{"formula": "Mg3Sc9O2", "sg": "P-3m1, No. 164", "case": "Zn_Mg defect (site 1 of 2), 1 out of 6", "xc": "DFT-LDA", "density of states N(E) averaged over approximately E_F ± 0.4 eV [states/eV per atom]": 0.967}
{"formula": "Mg2GeO4", "sg": "Imma", "xc": "HSE06 hybrid DFT", "theoretical largest spacing between adjacent energy levels near the Fermi level [eV]": 4.975, "theoretical E_gap (HOMO-LUMO) [eV]": 4.975, "expt.": "Mg2GeO4 (spinel, Fd-3m): optical gap 5.1 eV (film, spectroscopic ellipsometry)"}
{"formula": "scheelite-type YVO4", "case": "Hf_V defect, 1 out of 4", "xc": "DFT (PBEsol)", "total spin magnetic moment of the cell [Bohr magnetons]": 1, "highest spin moment of any atom [Bohr magnetons]": 0.143}
{"formula": "La4H3F9", "sg": "Cm", "xc": "PET-MAD-S 1.6 (machine-learned potential)", "bulk modulus B_0 [GPa]": 96}
{"formula": "Ta2Nb3Ru", "sg": "Cmmm", "case": "(010) surface, 20.4 Å film", "xc": "r2SCAN meta-GGA", "average nearest-neighbor distance [angstrom]": 2.754, "z_max − z_min of the slab's atomic positions [angstrom]": 18.31, "closest atom–atom distance [angstrom]": 2.630}
{"formula": "AuCu4", "sg": "I4/mmm, No. 139", "xc": "r2SCAN meta-GGA", "average volume per atom [Å3/atom]": 12.8}
{"formula": "Cs5AuBr4(110)", "sg": "I4/mmm, No. 139", "case": "d_slab = 14.4 Å", "xc": "HSE06 hybrid DFT", "E_surf [J/m²]": 0.08}
{"formula": "Mg2Ga", "sg": "P63/mmc, No. 194", "case": "Ca_Mg defect, 1 out of 36", "xc": "r2SCAN+D3(BJ)-ATM", "density of states N(E) averaged over approximately E_F ± 0.4 eV [states/eV per atom]": 0.355}
{"formula": "palmierite-type Ba3Nb2O8", "case": "Y_Nb defect, 1 out of 4", "xc": "DFT (PBEsol)", "ΔE_sub [eV]": 5.31}
{"formula": "Mg3Rh2Zn4(100)", "sg": "C2/m, No. 12", "case": "d_slab = 8.3 Å", "xc": "v2-sregTM", "density of states N(E) averaged over approximately E_F ± 0.2 eV [states/eV per atom]": 0.342}
{"formula": "ordered InP0.25As0.25Sb0.5", "sg": "I-42m, No. 121", "case": "neutral P_i defect, 32-atom supercell, referenced to the pure elements", "xc": "BEEF-vdW", "remark": "doubtful: it includes the strain energy of another functional's geometry", "E_form [eV]": 2.22}
{"formula": "CdZn2HgSTe3", "sg": "Amm2", "xc": "r2SCAN meta-GGA", "heat of formation [eV atom⁻¹]": -0.50}
{"formula": "BaYCuSe3(010)", "sg": "P21/m, No. 11", "case": "d_slab = 6.1 Å", "xc": "r2SCAN+SOC", "remark": "doubtful: it includes the strain energy of another functional's geometry", "E_surf [J/m²]": 0.78}
{"formula": "TmIr2", "sg": "Fd-3m", "case": "Zr substituting for Tm, 1 in 8", "xc": "DFT (PBEsol)", "ΔE_sub [eV]": -0.12}
{"formula": "Cs2K2HgSb2(11-20)", "sg": "R-3m, No. 166", "case": "d_slab = 15.2 Å", "xc": "HSE06 hybrid DFT", "theoretical energy gap [eV]": 1.03}
{"formula": "Hf5C4N(110)", "sg": "I4/m, No. 87", "case": "d_slab = 10.3 Å", "xc": "N12", "theoretical energy gap [eV]": 0.00}
{"formula": "Co2PtNi3", "sg": "R-3m, No. 166", "xc": "DFT (PBEsol)", "polycrystalline transverse sound velocity [km s⁻¹]": 2.890, "Debye temperature from elastic wave velocities [K]": 429.4}
{"formula": "WC-type RuB", "xc": "HISS", "density of states N(E) averaged over approximately E_F ± 0.4 eV [states/eV per atom]": 0.201}
{"formula": "Rb2CaAgF6", "sg": "P4/mmm, No. 123", "xc": "DFT (PBEsol)", "density of states N(E) averaged over approximately E_F ± 0.4 eV [states/eV per atom]": 0.220}
{"formula": "Al8C3N4", "sg": "R-3m, No. 166", "case": "Cl_N defect (site 2 of 2), 1 out of 12", "xc": "r2SCAN meta-GGA", "density of states N(E) averaged over approximately E_F ± 0.4 eV [states/eV per atom]": 0.101}
{"formula": "VRuRhZn(110)", "sg": "F-43m, No. 216", "case": "d_slab = 4.2 Å", "xc": "r2SCAN meta-GGA", "E_surf [J/m²]": 2.28}
{"formula": "delafossite CuAlO2", "sg": "R-3m, No. 166", "case": "Cr_Al defect, 1 out of 16", "xc": "BEEF-vdW", "total spin magnetic moment of the cell [Bohr magnetons]": 3, "highest spin moment of any atom [Bohr magnetons]": 2.802}
{"formula": "Co2Pt6Ni(010)", "sg": "Fmmm, No. 69", "case": "d_slab = 22.5 Å", "xc": "MACE-MPA-0 (machine-learned potential)", "E_surf [J/m²]": 1.68}
{"formula": "In2BSb3", "sg": "I-4m2, No. 119", "xc": "HSE06 hybrid DFT", "density of states N(E) averaged over approximately E_F ± 0.2 eV [states/eV per atom]": 0.027}
{"formula": "ordered AlTe0.25S0.75", "sg": "Pm-3m, No. 221", "xc": "MS2", "density of states N(E) averaged over approximately E_F ± 0.4 eV [states/eV per atom]": 0.323}
{"formula": "Ba2Mg3Si4", "sg": "P-1, No. 2", "case": "Sr_Ba defect (14-fold site), 1 out of 8", "xc": "r2SCAN meta-GGA", "ΔE_sub [eV]": 0.16}
{"formula": "Au3Ag8", "case": "(100)-cut slab, parent-cubic {510} orientation, with a thickness of about 9 Å", "xc": "HSE06 hybrid DFT", "electron work function [eV]": 4.13}
{"formula": "La2Sc2Bi2P(100)", "sg": "I4/mmm, No. 139", "case": "d_slab = 4.8 Å", "xc": "r2SCAN meta-GGA", "density of states N(E) averaged over approximately E_F ± 0.2 eV [states/eV per atom]": 1.218}
{"formula": "Co2GaGe(110)", "sg": "Fm-3m, No. 225", "case": "d_slab = 6.1 Å", "xc": "HSE12s", "remark": "doubtful: it includes the strain energy of another functional's geometry", "E_surf [J/m²]": 0.15}
{"formula": "Y3AlN(110)", "sg": "Cmcm, No. 63", "case": "d_slab = 6.8 Å", "xc": "HSE06 hybrid DFT", "theoretical energy gap [eV]": 0.00}
{"formula": "BaPdZn2", "sg": "R3m, No. 160", "case": "Ga_Zn defect (site 2 of 2), 1 out of 16", "xc": "DFT-LDA", "remark": "doubtful: it includes the strain energy of another functional's geometry", "ΔE_sub [eV]": -0.38}
{"formula": "SrAg5Al7", "sg": "Imm2, No. 44", "case": "Pd_Ag defect (12-fold site), 10% Pd doping", "xc": "r2SCAN meta-GGA", "a [angstrom]": 5.506, "cell parameter along the b axis [angstrom]": 9.303, "cell length c [angstrom]": 9.122, "average distance from the dopant site to its 12 nearest neighbors [angstrom]": 2.889, "relative change in volume per atom [%]": -0.709}